DFT results

Formula & Space group & Functional & Zero-frequency second-order non-linear optical coefficient d of the powder [pm/V] & Maximum static SHG coefficient for parallel polarizations [pm/V] \\
\hline
diiodine pentoxide & #7 & r²SCAN, static, by perturbation theory & 11.91 & 17.21 \\
AlCsS2 & #215 & r²SCAN, static, by perturbation theory & 2.14 & 2.92 \\
CdAl2SeS3 & Pc & r²SCAN, static, by perturbation theory & 5.30 & 9.02 \\